Simulation summary

Within DFT-LDA, monoclinic MgAgInSe2S (Cm) (remark: doubtful: it includes the strain energy of another functional's geometry) is found to have a mixing energy relative to MgAgInSe3 and MgAgInS3 in the Cm structure of 11.67 meV/atom.